DFT results

With HSE, we obtain for a complex of an oxygen monovacancy and niobium substituting for zirconium (VO–NbZr) in monoclinic zirconium(IV) oxide (charge -1, spin 1, on the O site with 4 Zr at a mean 2.21 Å, about C1 symmetry, nucleus: Zr with 6 O at 2.01 to 2.32 Å, 3.3 Å from the atom with the most spin) (remark: hardly checked against measurements for such a metal; the isotropic part is numerically unsure by about 3 MHz; the isotropic part lacks core polarization) a ⁹¹Zr isotropic hyperfine coupling constant of 7.02 MHz.